First-principles data

When the (010) surface plane of titanium cobalt silicide (TiCoSi) [P21/m, #11] (5.5 Å film) is calculated with HSE, the near-Fermi-level density of states (DOS, window half-width ≈ 0.2 eV) is 0.525 states/eV per atom.